[HSE06] Ba2MgP2 (Cmc2_1, no. 36): computed band gap = 1.58 eV
[r²SCAN] NbMoPd4 (Pmmm, no. 47), (110) facet, 6.8 Å film: average nearest-neighbor distance ⟨d_NN⟩ = 2.695 Å, z_max − z_min of the slab's atomic positions = 4.586 Å, separation of the closest pair of atoms = 2.584 Å